Computed values

Compound	Space group	Case	Functional	Heat of formation [eV atom⁻¹]	measured
Sr(N₃)₂	Ccce	-	r²SCAN	-0.19	Sr(N3)2 (Fddd): formation enthalpy = 8.8 kJ/mol (298 K)
Mg2TiSiO6	R3	-	r²SCAN	-3.07	-
lead tin sulfide (Pb₃SnS₄)	R3m	-	r²SCAN	-0.61	-
TaBr₂F₂	Cmmm	-	rev-vdW-DF2	-2.00	-
Na3Ti2ReO9	P21/c	no spin	r²SCAN	-2.51	-
Hg₂ICl	I4mm	-	HSE06+D3	-0.49	-
lithium gallium fluoride (Li₃GaF₆)	R3	-	r²SCAN	-3.09	-
calcium copper iron nitride (Ca₃Cu₂FeN₄)	P4̄m2	-	r²SCAN	-0.58	-
C11b TaNi₂	-	-	r²SCAN+rVV10	-0.32	-
LiTmSn2	Cmcm	-	r²SCAN	-0.41	-
lithium silver arsenide (Li₂AgAs)	F4̄3m	-	HSE	-0.53	-
intermetallic Sc₅Pt₂	C2/c	-	GGA-PBE	-0.80	-
zirconium silicide (ZrSi)	Fm3̄m	-	r²SCAN	-0.75	ZrSi (orthorhombic): formation enthalpy = -35.4 kcal/mol
palladium indium phosphide (Pd₅InP)	P4/mmm	-	GGA-PBEsol	-0.61	-
Th2Co2Sn	Cmmm	-	r²SCAN	-0.35	-
intermetallic KPdSn	P4/nmm	-	r²SCAN	-0.43	-
neodymium thorium nitride (Nd₂ThN₃)	I4/mmm	-	GGA-PBEsol	-1.57	-
Gd3MgH8	Pm-3m	-	r²SCAN	-0.59	-
Li₆SiO₄Cl₂	F4̄3m	-	r²SCAN+rVV10	-2.41	-
LiCeNS	P4/nmm	-	r²SCAN+rVV10	-1.78	-
calcium palladium telluride (Ca₂PdTe)	R3̄m	-	r²SCAN+rVV10	-1.08	-
BaCaTe2S6	R3	-	r²SCAN	-0.97	-
Ruddlesden–Popper Nd₂Ti₂O₅S₂	-	-	HSE	-3.05	-
lithium aluminum fluoride (LiAlF₄)	Cccm	-	r²SCAN+rVV10	-3.66	-
lithium terbium chromium oxide (LiTbCr₂O₈)	P4̄n2	-	r²SCAN	-2.39	-
lutetium silver sulfide (LuAgS₂)	I4₁/amd	-	HSE	-1.45	-
Mg₄BeSi₁₀O₂₅	Cc	-	r²SCAN	-3.00	-
lithium barium aluminum sulfide (LiBa₂AlS₄)	P2₁/m	-	r²SCAN+rVV10	-2.01	-
FeB-type HfSi	Pnma	-	r²SCAN	-0.86	formation enthalpy = -34 kcal/mol (298 K, listed as formation energy)
Li₅NbSi₂O₉·H₂O	P1	-	r²SCAN	-2.39	-
scandium tantalum nitride (ScTaN₂)	P6₃/mmc	-	r²SCAN+rVV10	-1.95	-
CsHBr₄	Cm	-	r²SCAN	-0.82	-